First-principles data

Q: What does EAM (force field) give for Co2PtNi2 [R3m] (-1.2% biaxial strain in the (0001) plane)?
A: The elastic strain energy is 3.527 meV atom⁻¹ and the average of the two in-plane principal stresses (tension taken as positive) is -4.138 GPa.